1. Co6MnTiSc4 (space group No. 164): PET-OMat-S (machine-learned potential) formation energy -0.33 eV/atom
2. MgRbP (space group No. 129): PET-OMAD-S (machine-learned potential) bulk modulus 27 GPa
3. Ni3Mo7 (space group No. 12): PBEsol (remark: without LO-TO splitting) highest zone-center phonon 260 cm-1
4. Co2C (space group P-31m), on the lattice of Co2N: r2SCAN mean distance to the nearest neighbour 1.879 Å, mean distance from the C site to its 6 nearest neighbours 1.886 Å
5. NbVO4 (space group No. 11), under +2.25% shear between [001] and [100]: HSE06 magnetic moment 0.33 μB/atom
6. AlCo2Nb (space group No. 123): OFR2 density of states within about 0.2 eV of the Fermi level 0.705 states/eV per atom, mean Fermi velocity 3.972 10⁵ m/s
7. VO (space group I-4m2): r2SCAN+SOC density of states within about 0.4 eV of the Fermi level 0.429 states/eV per atom, largest spin moment on one atom 1.945 μB, largest orbital moment on one atom, in size 0.024 μB
8. IrGeTe4 (space group P2/m), on the lattice of IrSnTe4: r2SCAN+rVV10 mean distance to the nearest neighbour 2.711 Å, mean distance from the Ge site to its 6 nearest neighbours 2.889 Å